With r²SCAN, we obtain for Ba$_2$LaAg$_5$S$_6$ (space group C2/m, No. 12) a largest principal effective mass of holes of 3.48 m0, a VB1–VB2 splitting at the VBM of 0.39 eV, a minimum CB to CB+1 separation ΔE$_{min}$ around the CBM of 0.57 eV and a minimum splitting between the top two valence bands near the VBM of 0.23 eV.